Calculated properties

CsAu(OH)₂ [No. 1]; G0W0 from r²SCAN, before the exciton; calculated G₀W₀ quasiparticle gap (excitonic effects neglected) 6.15 eV